When Sr2ZnPBi (No. 36) is calculated with WC (remark: doubtful: it includes the strain energy of another functional's geometry), the energy of formation is -0.82 eV per atom.

We ran OFR2 on Au4Ag4Sn (No. 139) (remark: doubtful: it includes the strain energy of another functional's geometry) and found that its energy of formation is -0.05 eV per atom.

When Ga4B2N4AsP (No. 8) is calculated with DFT-LDA (remark: doubtful: it includes the strain energy of another functional's geometry), the energy of formation is -0.67 eV per atom.

We ran DFT (PBEsol) on CaRuO3 (No. 182) and found that its energy of formation is -1.89 eV per atom.